At the r2SCAN+rVV10 level, a top Si atom (originally bonded to 4 O) carrying 4 acac (the surface has 4 H on its O atoms) on amorphous SiO2 with 1.4 free OH per nm² (1.45 nm² cell) (remark: a state may be metastable; another bridge of the slab opens too; crowded by its periodic images; one patch of a glass that a learned potential made; the site is in a strained three-membered ring; the surface is metastable, as it has a lower form) shows an atoms-in-molecules (AIM) Bader charge of Si of 3.37 e, a Σq_Bader over the ligands of -3.29 e, a displacement of the Si atom toward the vacuum of 3.97 Å and a Nb(Si–surface), remaining of 0.0.
At the a mean-field microkinetic model on optB88-vdW//rev-vdW-DF2 (worse than guessing on published processes) level, thermal ALD of Ni2Si on Ni-terminated δ-Ni2Si(100) (axes b < a < c) from Ni(Me-amd)2, then SiHCl3, then H2 (doses: 10 Pa for 2 s then 100 Pa for 10 s then 100 Pa for 10 s, with 5 s purges, Me-amd: N,N'-dimethylacetamidinate) (remark: this model missed its lab check; growth from the precursor alone may be false; the precursor already loosens a ligand as it lands; the model has no sink for the precursor's carbon, so any that stays limits growth; unlimited, CVD-like growth from an endless supply of gas, off the film's composition, with solid C favoured) shows a net Ni atom uptake per ALD cycle at 400 °C of 130000 atoms/nm² and a net Si atom uptake per ALD cycle at 400 °C of 98 atoms/nm².
According to r2SCAN-D4/SMD//B3LYP-D4 with no outer waters, the aqueous conversion of [MoCl2(OH)3(H2O)]⁻ (distorted octahedral, triplet) to [MoCl2(OH)3]⁻ (trigonal bipyramidal, triplet) (balanced by liquid water) (remark: not checked against measurements) has a Gibbs energy change under standard-state conditions at 25 °C of -9.6 kJ mol⁻¹.
According to r²SCAN, an O atom (bonded to 1 Ga and 3 Zn; 2.86 Å from the defect) at interstitial H (charge -1; as H on metal; nearest metals Zn at 1.6 Å, Zn at 1.7 Å, Zn at 2.9 Å, Ga at 3.0 Å and Zn at 3.2 Å) in amorphous Ga-Zn oxide (Ga:Zn = 1:2) (remark: not checked against measurements; a learned potential made the glass; usually not the lowest form at this charge; without the cell's charged background, about 0.2 eV higher per unit of positive charge; with the core hole its sign may differ) has an O 1s XPS binding energy shift (initial-state approximation) referenced to the mean of all O sites in the defect-free film of 0.48 eV and an O 1s binding energy shift in the initial-state approximation, relative to the same atom without the defect of -0.20 eV.
According to ωB97X-D3(BJ), the transition state for the gas-phase ligand-exchange reaction Rh(CH₂CHCH₂)(CO)₂ + Si₂H₆ → RhH(CO)₂ + CH₂CHCH₂SiH₂SiH₃ (step 2 of the 2-step path with 2S+1 = 1) has an imaginary frequency magnitude of 157 cm⁻¹, a bond length d_Rh–Si of the additional bond between the two reacting species of 2.55 Å, a Mayer bond order of the additional Rh–Si bond between the two reactants of 0.42 and a Hirshfeld fragment charge (first reactant) of 0.17 e.
At the r2SCAN on r2SCAN+rVV10 geometries level, a surface O atom (bonded to H and Al, and to W of the adsorbate; 0.1 Å below the adsorbate-free surface's top heavy atom) beside intact adsorbed WF6 on a-Al₂O₃ with OH coverage of 7.2 nm⁻² (adsorbed at a surface density of 0.90 × 10¹⁴ per cm²) (remark: one small patch, and a learned potential made the glass; the surface is metastable, as it has a lower form; a bond of the surface opens) shows a ground-state q_Bader(O) of -1.34 e and a Bader charge of O with the core hole (hole charge included) of -0.82 e.
At the r2SCAN+rVV10 level, Se-site H in free-standing 1T-ZrSe₂ single layer (remark: depends on the cell's size; not checked against measurements) shows an E_form (neutral, H₂(g) and Se(s) reservoirs) of 2.18 eV.
At the HSE level, vacancy-compensated Gd-doped Pca2₁ HfO₂, Gd on 12.5% of cation sites and vacancies on 3.12% of O sites (fully relaxed, one Hf₂₈Gd₄O₆₂ special quasirandom structure (SQS), single-domain, x_1 along the long axis and x_3 along P, with P referenced to fluorite) (remark: not checked against measurements) shows a 33 component of the piezoelectric strain tensor d of -0.9 pm/V, a 31 component of the piezoelectric strain tensor d of -0.5 pm/V, a 32 component of the piezoelectric strain tensor d of -2.2 pm/V, a 15 component of the piezoelectric strain tensor d of 1.2 pm/V, a 24 component of the piezoelectric strain tensor d of 7.1 pm/V and a d33,f of a substrate-clamped film along the c axis of -1.72 pm/V.
At the r2SCAN+rVV10//rev-vdW-DF2 level, the elementary step Al(CH₃)₃F* → Al(CH₃)₃* + F* at the Al/Rh-terminated (110) surface of RhAl (remark: this method puts whole depositions too far uphill) shows a surface reaction energy ΔE, each adsorbate in its own cell of 0.16 eV.
At the r2SCAN + T-matrix and Boltzmann transport level, interstitial Fe in cubic BAs (F-43m) (neutral, 2 unpaired electrons) (remark: this method missed its lab check; leaves out scattering by the defect's spin or reorientation) shows a defect concentration at which κ_latt(300 K) is 10% below its defect-free value of 3.6e+17 cm^-3 and a defect concentration at which κ_latt(300 K) is 50% below its defect-free value of 3.9e+18 cm^-3.
According to r2SCAN-D4//PBE0-D3(BJ), the gas-phase reaction Al(CH3)BrCl → AlCl + CH3Br (remark: the same calculation in ωB97M-V missed its lab check on main-group barriers; the program warned about an electronic state) has a ΔH‡_298 (single step) of 400.8 kJ mol⁻¹.
At the ωB97M(2)//PBE0-D3(BJ) level, the gas-phase reaction WCl → W + Cl (remark: a ground state's spin is unsure) shows a BDE at 298 K of 416.1 kJ mol⁻¹.
At the HSE06 on r2SCAN+rVV10 geometries level, Sc/Ta-codoped Hf₀.₅Zr₀.₅O₂ in the antipolar Pbca phase, 3.12 cation% Sc and 3.12 cation% Ta (relaxed lattice parameters and positions (zero stress), one Hf₁₅Zr₁₅ScTaO₆₄ SQS, no configurational averaging) (remark: not checked against measurements) shows a computed bandgap (counting any defect levels) of 5.35 eV.
At the r²SCAN level, the Oᵢ–Oᵢ center in InGaZnO₄ (IGZO) (#10) (Ga and Zn ordered in rows, charge -2, C1 symmetry, local vibrational mode: the 2nd highest of 2) (remark: its lab check passed, but had no case like this; the structure may be metastable in r2SCAN; may depend on the cell's size and k-points) shows a harmonic wavenumber ν̃ of 830 cm⁻¹ and a harmonic vibrational wavenumber after ¹⁶O → ¹⁸O substitution of both defect O atoms of 797 cm⁻¹.
According to r2SCAN+rVV10, a Si atom (in ClSi; bonded to Cl, and to 3 Ru of the surface) of reacted SiCl2 (split into ClSi (on Ru) and Cl (on Ru)) on bare Ru(0001) surface (adsorbed at a surface density of 0.99 × 10¹⁴ per cm²) (remark: other products may be lower) has a bonded Si–Cl distance of 2.04 Å, a distance from Si to the nearest surface Ru atom of 2.34 Å, a largest Si(adsorbate)–Ru(surface) bond distance of 2.36 Å and a height along the surface normal, measured from the adsorbate-free slab's topmost heavy atom of 1.7 Å.
At the r²SCAN level, an O atom (bonded to 1 In and 3 Zn; 3.47 Å from the defect) at interstitial H (charge +1; as a hydroxyl; nearest metals Zn at 2.4 Å, Zn at 2.6 Å, Zn at 2.6 Å, Zn at 2.6 Å and Zn at 2.7 Å) in amorphous In-Zn mixed oxide with a molar In-to-Zn ratio of 1:2 (remark: not checked against measurements; a learned potential made the glass; the structure isn't a minimum in HSE06; without the cell's charged background, about 0.2 eV higher per unit of positive charge; with the core hole its sign may differ) shows an O 1s XPS binding energy shift (initial-state approximation) referenced to the mean of all O sites in the defect-free film of 0.22 eV and an O 1s binding energy shift in the initial-state approximation, relative to the same atom without the defect of -0.01 eV.